Simulation summary

formula & space group & system & theory & 3rd-order/2nd-order force ratio in percent for thermal displacements with classical statistics & percent of heat-carrying phonon scattering due to four-phonon processes & coherence contribution to lattice thermal conductivity in percent \\
\hline
Cu2MgGeTe4 & I-42m, #121 & at 300 K & r²SCAN+rVV10 & 21 & 18 & 1 \\
MgHfIrAl & F-43m & at 300 K & r2SCAN & 11 & 4 & 2 \\
AgPd2S3 & P-3m1 & at 300 K & r2SCAN & 18 & 17 & 11 \\
Ba4CeMn3O12 & R-3m, #166 & at 300 K & r²SCAN+U & 15 & 11 & 12 \\